DFT results

Compound	Space group	Theory	Result
ZnNiSnO(PO4)2	Pnma	r²SCAN+U	electron density of states mass 0.39 m_e; effective density of conduction states at 300 K 6.2e+18 per cm³; distance to the next conduction band of its spin 0.55 eV; distance to the conduction bottom of the other spin 0.02 eV; hole mass 3.4 m_e; hole density of states mass 4.5 m_e
C17H8Fe2O5	P-1	r²SCAN+rVV10	electron density of states mass 11 m_e; effective density of conduction states at 300 K 9.2e+20 per cm³; distance to the next conduction band 0.00 eV; hole mass 15 m_e; hole density of states mass 9.5 m_e; effective density of valence states at 300 K 7.4e+20 per cm³
Na<sub>3</sub>DyCl<sub>6</sub>	P2<sub>1</sub>/c, #14	r²SCAN+rVV10	electron density of states mass 13 m_e; effective density of conduction states at 300 K 1.2e+21 per cm³; distance to the next conduction band 0.00 eV; hole mass 3.7 m_e; hole density of states mass 4.4 m_e; effective density of valence states at 300 K 2.3e+20 per cm³
LiYbAlCl<sub>6</sub>	P-31c, #163	r²SCAN	electron density of states mass 2.9 m_e; effective density of conduction states at 300 K 1.2e+20 per cm³; distance to the next conduction band 0.17 eV; distance to the next valence band 0.00 eV